Calculated properties

r2SCAN+rVV10 gives a C atom (bonded to O and 2 C) of intact adsorbed hexafluoroacetylacetone (enol) on bare (110) face of InP (coverage 0.68 per nm²) a length of the C–O bond of 1.31 Å, a smallest bonded C–C distance of 1.35 Å, a longest C-C bond distance of 1.52 Å and a vertical offset Δz from the highest non-H atom of the pre-adsorption surface of 1.8 Å.
r2SCAN+rVV10 gives a C atom (in C3NiO3; bonded to O and Ni, and to Ir of the surface; one of 2 alike) of the adsorbed product of the step Ni(CO)4 → Ni(CO)3* + CO* on pristine Ir(111) (coverage 0.98 per nm²) (remark: the product may have lower forms) a length of the C–O bond of 1.16 Å, a length of the C–Ni bond of 2.01 Å, a C(adsorbate)-Ir(surface) bond distance of 1.92 Å and a vertical offset Δz from the highest non-H atom of the pre-adsorption surface of 2.1 Å.